{"compound": "HfTi2C", "space_group": "Cmmm", "system": "(130) surface", "method": "DFT-r2SCAN", "surface energy γ [J/m²]": 2.11}
{"compound": "hexagonal NaMo3Te3", "space_group": "P63/m, No. 176", "system": "(31-40) surface", "method": "r²SCAN+rVV10", "remark": "perhaps lowered by a distortion", "surface energy γ [J/m²]": 0.33}
{"compound": "tetragonal Cu2InBSe4", "space_group": "I-42m, No. 121", "system": "(111) surface", "method": "DFT-r2SCAN", "remark": "may be polar", "surface energy γ [J/m²]": 0.44}
{"compound": "Zn16PSe15", "space_group": "Cm", "system": "(041) surface", "method": "DFT-r2SCAN", "surface energy γ [J/m²]": 0.39}
{"compound": "hexagonal KMo3Te3", "space_group": "P63/m, No. 176", "system": "(12-30) surface", "method": "r²SCAN+rVV10", "surface energy γ [J/m²]": 0.33}
{"compound": "trigonal AlSiCN", "space_group": "P3m1, No. 156", "system": "(10-10) surface", "method": "DFT-r2SCAN", "surface energy γ [J/m²]": 1.24}
{"compound": "rhombohedral MgB", "space_group": "R-3m, No. 166", "system": "(0001) surface", "method": "r²SCAN+rVV10", "surface energy γ [J/m²]": 1.06}
{"compound": "tetragonal La4Ir", "space_group": "I41/amd, No. 141", "system": "(112) surface", "method": "DFT-PBEsol", "surface energy γ [J/m²]": 0.80}